Simulation summary

| formula | case | theory | remark | fundamental frequency in the Morse oscillator model [1/cm] |
|---|---|---|---|---|
| α-cristobalite SiO<sub>2</sub>(101) slab bearing 4.9 single silanols (≡Si-OH) per square nanometer of surface | band of the O-H stretch of weakly hydrogen-bonded OH bonded to Si (the higher in wavenumber of 2 such; one mode per cell) at the reacting site after the step La-O-H* + HfCl4 → La-O-HfCl3* + HCl (earlier: LaCp3 binds at O-H and loses Cp as CpH, then H2O replaces the grafted group's Cp with OH, releasing CpH (twice)), 1.6 nm² surface cell | r²SCAN+rVV10 | such values missed their lab check in r2SCAN+rVV10; the product may have lower forms; rough for a hydrogen-bonded group | 3533 |